DFT results

HSE06 gives the (110) surface of TiMoSn (space group I4/mmm, No. 139) (8.9 Å film) a work function of 4.52 eV. HSE06 predicts that the (100) surface of YAuCuSi₂ (space group I-4m2, No. 119) (6.1 Å film) has a work function of 4.28 eV. r2SCAN gives a thin film exposing the (100) face of CaPt₂Ga₂ (about 8 Å thick (on the ordered crystal's own axes), with Eu for the outermost Ca) a work function of 3.81 eV. HISS predicts that the (10-11) surface of Co2AgSn4 (space group R-3m) (7.1 Å film) has a work function of 4.48 eV. PBEsol gives the (110) surface of La₂AuCu (space group Pmn2₁, No. 31) (7.9 Å film) a work function of 3.02 eV. vdW-DF3-opt2 gives the (10-10) surface of Hf₂NbC₃ (space group P-3m1, No. 164) (8.4 Å film) a work function of 3.97 eV. r2SCAN gives the (100) surface of V₃Co₇ (space group C2/m, No. 12) (18.6 Å film) (remark: doubtful: the cells may be in different spin or electronic states, so their differences needn't come from the stated change) a work function of 4.00 eV. PBEsol gives the (10-10) surface of Ba2CuZn (space group P63/mmc) (7.7 Å film) (remark: doubtful: the k-mesh, or the interpolation on it, may be too coarse) a work function of 2.66 eV. r2SCAN+SOC gives the (110) surface of TiTaMo2 (space group P4mm) (11.1 Å film) a work function of 4.59 eV. PBEsol predicts that the (10-10) surface of NiCu₂ (space group P-3m1, No. 164) (10.8 Å film) has a work function of 4.82 eV. r2SCAN predicts that the (100) surface of HfTaC2 (space group P4/nmm) (9.6 Å film) has a work function of 3.70 eV. r2SCAN predicts that the neutral Bi vacancy in a sheet of Bi₂In₃SbTe₉ (30-atom cell) (remark: doubtful) has a work function of 4.77 eV. PBEsol predicts that a sheet of Ta3Mo3S5NSe6 (close pair) (remark: doubtful) has a work function of 5.81 eV. HSE06 predicts that the (111) surface of Ti₆Sn₂O (space group Fm-3m, No. 225) (9.5 Å film) has a work function of 4.28 eV. LDA predicts that an ultrathin sheet of Zr₂VTe₆ (space group C2/m, No. 12) (2 layers) has a work function of 5.28 eV. r2SCAN gives the (0001) surface of Ti4Ir3 (space group P63/m) (11.0 Å film) a work function of 4.31 eV. PBEsol predicts that the (110) surface of Ti₅Ru₄Rh (space group P4/mmm, No. 123) (4.3 Å film) has a work function of 4.42 eV. PBEsol predicts that the (001) surface of Au5Ag2 (space group C2/c) (11.2 Å film) has a work function of 4.84 eV. r2SCAN gives the (110) surface of Ag2Cu7 (space group Immm) (6.3 Å film) a work function of 4.65 eV. r2SCAN+rVV10 gives the (11-20) surface of CrMo3C2N2 (space group P3m1) (5.6 Å film) a work function of 4.25 eV. MS-PBEl gives the (010) surface of B19′ TiPd (9.0 Å film) a work function of 4.08 eV. r2SCAN gives the (10-10) surface of Mg5Cu (space group P-62m) (13.8 Å film) a work function of 3.43 eV. r2SCAN predicts that the (100) surface of SrMgZnGe2 (space group I-4m2) (6.6 Å film) has a work function of 3.84 eV. TASK gives a thin film exposing the (0001) face of Ti₆Al₂O (about 9 Å thick (on the ordered crystal's own axes), with Hf for the outermost Ti) a work function of 3.83 eV. PBEsol gives the (11-20) surface of NiSnBi (space group R-3m, No. 166) (8.5 Å film) a work function of 4.38 eV. HISS predicts that the (311) surface of Ni3In (space group Pm-3m) (6.7 Å film) (remark: doubtful) has a work function of 4.29 eV. PBEsol predicts that the (110) surface of Sc5SiS4 (space group I4/m) (17.5 Å film) has a work function of 2.83 eV. LDA gives a thin film exposing the (110) face of MnNi₂Al₃ (about 8 Å thick, with In for the outermost Al) a work function of 4.47 eV. r2SCAN gives the (100) surface of ZrZn2Sb (space group I-4m2) (6.0 Å film) a work function of 4.09 eV. LDA gives the (110) surface of IrCoGe2 (space group Fm-3m) (8.5 Å film) a work function of 4.99 eV. HSE06 gives the (11-20) surface of Ag₂PdSn (space group P-6m2, No. 187) (6.0 Å film) a work function of 4.35 eV. HSE06 predicts that an ultrathin sheet of TiNiSnS₃ has a work function of 3.94 eV.